Computed values

When K3NbTeS3 in Pnma is calculated with r2SCAN+rVV10, the theoretical density is 2.87 g/cc, the E_hull (compound itself excluded from the hull) is 15 meV/atom and the energy of cohesion is 3.99 eV/atom. When FeCoGa6 in Cmmm is calculated with PBEsol, the theoretical density is 7.24 g/cc and the N(EF) is 0.44 per eV per atom. When UW23N48 in C222 is calculated with r2SCANh, the theoretical density is 5.69 g/cc and the E_hull (compound itself excluded from the hull) is 247 meV/atom. We ran r²SCAN on CeFeGe2 in Immm and found that its theoretical density is 7.47 g/cc, its E_hull (compound itself excluded from the hull) is 98 meV/atom, its energy of cohesion is 4.55 eV/atom and its N(EF) is 0.67 per eV per atom. When Sm2SnSb in R-3m is calculated with r²SCAN, the theoretical density is 7.11 g/cc, the E_hull (compound itself excluded from the hull) is 119 meV/atom and the N(EF) is 0.56 per eV per atom. We ran r²SCAN on Pr2Ni15 in R-3m and found that its theoretical density is 8.91 g/cc, its E_hull (compound itself excluded from the hull) is 69 meV/atom and its N(EF) is 0.97 per eV per atom. When TaO(AsO4) in P21/c is calculated with r²SCAN, the theoretical density is 5.17 g/cc, the E_hull (compound itself excluded from the hull) is -61 meV/atom and the energy of cohesion is 5.76 eV/atom. We ran r²SCAN on Ba15CdPt8O24 in Pm and found that its theoretical density is 8.17 g/cc, its E_hull (compound itself excluded from the hull) is 32 meV/atom and its energy of cohesion is 5.12 eV/atom. When Th2N2Te in P-3m1 is calculated with r²SCAN, the theoretical density is 9.34 g/cc and the energy of cohesion is 6.73 eV/atom. In experiments on Th2N2Te (U2N2Sb type, I4/mmm), the density is 9.44 g/cm³ (X-ray density, X-ray diffraction). When Si3N4 (silicon nitride) in C2/m is calculated with r²SCAN, the theoretical density is 3.00 g/cc, the E_hull (compound itself excluded from the hull) is 99 meV/atom and the energy of cohesion is 5.92 eV/atom. In experiments on Si3N4 (hexagonal), the cohesive energy is 5.93 eV per atom (atomization energy from thermochemical data at 298 K). In experiments on Si3N4 (phase not stated), the density is 3.18 g/cm³ (ceramic, >99% pure). When Mg7AlO7 in P4/mmm is calculated with r²SCAN, the theoretical density is 3.45 g/cc, the E_hull (compound itself excluded from the hull) is 111 meV/atom, the energy of cohesion is 5.03 eV/atom and the N(EF) is 0.03 per eV per atom. When IrPt14CuSi8 in P-42m is calculated with OFR2, the theoretical density is 14.68 g/cc and the N(EF) is 0.30 per eV per atom. When Pt21As8 in Fm-3m is calculated with r2SCAN+rVV10, the theoretical density is 16.78 g/cc, the E_hull (compound itself excluded from the hull) is 254 meV/atom, the energy of cohesion is 5.27 eV/atom and the N(EF) is 0.68 per eV per atom. We ran r2SCAN+rVV10 on CsAsS2 in C2/m and found that its theoretical density is 3.18 g/cc, its E_hull (compound itself excluded from the hull) is 91 meV/atom and its energy of cohesion is 3.23 eV/atom. When ZrRhIr2Au2 in C2/m is calculated with r²SCAN, the theoretical density is 16.69 g/cc, the energy of cohesion is 5.83 eV/atom and the N(EF) is 0.561 per eV per atom. We ran r²SCAN on LiAg3Mg4Zn4Al4O16 in P1 and found that its theoretical density is 4.59 g/cc, its E_hull (compound itself excluded from the hull) is 77 meV/atom and its energy of cohesion is 4.84 eV/atom. We ran r²SCAN on Zn5InTe6 in R3m and found that its theoretical density is 5.73 g/cc, its E_hull (compound itself excluded from the hull) is 32 meV/atom, its energy of cohesion is 2.47 eV/atom and its N(EF) is 0.07 per eV per atom. We ran r²SCAN on MoHgB in Imma and found that its theoretical density is 11.78 g/cc, its energy of cohesion is 4.16 eV/atom and its N(EF) is 0.38 per eV per atom. When FeNiIn in F-43m is calculated with r²SCAN, the theoretical density is 7.77 g/cc, the E_hull (compound itself excluded from the hull) is 311 meV/atom, the energy of cohesion is 3.75 eV/atom and the N(EF) is 0.24 per eV per atom. We ran r2SCAN+rVV10 on Sc3BC3 in P4/mmm and found that its theoretical density is 3.52 g/cc, its E_hull (compound itself excluded from the hull) is -2 meV/atom, its energy of cohesion is 6.71 eV/atom and its N(EF) is 0.29 per eV per atom. When SnSeS in R3m is calculated with vdW-DF-cx, the theoretical density is 5.13 g/cc and the E_hull (compound itself excluded from the hull) is 21 meV/atom. When ThZr2N4 in Cmcm is calculated with r²SCAN, the theoretical density is 8.21 g/cc, the energy of cohesion is 7.06 eV/atom and the N(EF) is 0.016 per eV per atom. When CsBa3Sc12Ge4N9 in P4/nmm is calculated with r²SCAN, the theoretical density is 4.61 g/cc, the E_hull (compound itself excluded from the hull) is 82 meV/atom, the energy of cohesion is 5.47 eV/atom and the N(EF) is 0.20 per eV per atom. When Pt3Ti2Ta2O12 in Pn-3 is calculated with r²SCAN, the theoretical density is 9.48 g/cc, the E_hull (compound itself excluded from the hull) is 178 meV/atom and the energy of cohesion is 6.19 eV/atom. We ran r2SCAN+rVV10 on Na2Th2Ir5Si5 in Amm2 and found that its theoretical density is 10.34 g/cc, its E_hull (compound itself excluded from the hull) is 80 meV/atom, its energy of cohesion is 6.36 eV/atom and its N(EF) is 0.42 per eV per atom. When ScAsS in Pnma is calculated with r²SCAN, the theoretical density is 4.26 g/cc, the E_hull (compound itself excluded from the hull) is 111 meV/atom and the energy of cohesion is 4.75 eV/atom. We ran r²SCAN on Ni (nickel) in Fm-3m and found that its theoretical density is 9.27 g/cc, its E_hull (compound itself excluded from the hull) is 0 meV/atom, its energy of cohesion is 4.65 eV/atom and its N(EF) is 1.18 per eV per atom. In experiments on it, the density is 8.9 g/cm³ (fcc, 298 K) and the cohesive energy is 423 kJ/mol (heat of atomization). We ran r2SCAN+rVV10 on Pb2InTe2I in Immm and found that its theoretical density is 7.03 g/cc and its energy of cohesion is 3.02 eV/atom. We ran r²SCAN on NaTaSiO5 in C2/c and found that its theoretical density is 5.31 g/cc, its E_hull (compound itself excluded from the hull) is -18 meV/atom and its energy of cohesion is 6.45 eV/atom. We ran r2SCAN+rVV10 on Mo2Si2Te7 in C2 and found that its theoretical density is 5.69 g/cc, its E_hull (compound itself excluded from the hull) is 32 meV/atom and its energy of cohesion is 3.75 eV/atom. When paolovite (Pd2Sn) is calculated with r²SCAN, the theoretical density is 10.92 g/cc, the E_hull (compound itself excluded from the hull) is -12 meV/atom, the energy of cohesion is 4.35 eV/atom and the N(EF) is 0.36 per eV per atom. Experiment gives it a density of 11.08 g/cm³ (paolovite, calculated from cell, X-ray). We ran r2SCAN+rVV10 on Sr3Pd2B2ON2 in I4/mmm and found that its theoretical density is 5.91 g/cc, its E_hull (compound itself excluded from the hull) is 20 meV/atom, its energy of cohesion is 5.38 eV/atom and its N(EF) is 0.04 per eV per atom.